First-principles data

compound & space group & case & method & remark & result \\
\hline
Ta2Mn & I4/mcm & - & DFT-HSE06 & - & heat of formation 0.3 eV atom⁻¹ \\
Zr2TiHfO8 & C222 & on the lattice of Zr2TiGeO8 & DFT-r2SCAN & - & mean nearest-neighbour (NN) spacing 1.963 Å; average nearest-neighbor distance at the 6-coordinate Hf site 2.037 Å \\
Mg4CdZnSe6 & P2/m & - & DFT-PBEsol & doubtful & εs 30 \\
Bi1 Li1 O1 Se1 & #129 & biaxial ε∥ = -1.5%, (001) plane & r2SCAN+D3(BJ) & without LO-TO splitting & highest Γ-point phonon frequency 497 cm-1 \\
Bi1 O6 Sr2 Ta1 & #148 & - & DFT-PBEsol & doubtful & electron effective mass 0.80 mₑ \\
Pt1 Ta4 & #12 & - & PET-OMat-S (machine-learned potential) & - & bulk modulus B0 203 GPa \\
La1 Pt1 Rh1 & #74 & - & HSE12s & - & N(E) within ~0.2 eV of EF 0.583 states/eV per atom \\
Ni1 O1 Zr3 & #63 & - & PBEsol+DMFT & - & maximum dynamically screened moment of a d shell in the paramagnetic state 0.043 μ_B; maximum instantaneous local moment of a d shell 1.060 μ_B; quasiparticle mass renormalization 1.058 \\